First-principles data

When O-site C neighboring O-site S in baddeleyite-type HfO2 (charge -1, spin 1/2, on the O site with 4 Hf at a mean 2.20 Å and the O site with 3 Hf at a mean 2.08 Å, about C1 symmetry, nucleus: C with 4 Hf at 2.17 to 2.26 Å and 1 S at 2.39 Å, part of the defect and with the most spin) is calculated with r2SCAN on HSE06 geometries (remark: this charge is never the stable one), the Voronoi spin population of the atom is 0.494 electrons.
When Si-site Cr in 3C-SiC (3C polytype, charge +1, spin 1/2, about D2d symmetry, nucleus: Si with 4 C at 1.88 to 1.90 Å, 3.1 Å from the atom with the most spin, mean of 8 alike) is calculated with DD-PBE0 on HSE06 geometries, the Voronoi spin population of the atom is 0.009 electrons.